DFT results

La$_3$Pt$_3$As$_4$ in I$\bar{4}$3d, no. 220 | DFT-PBEsol | E$_f$: -1.03 eV per atom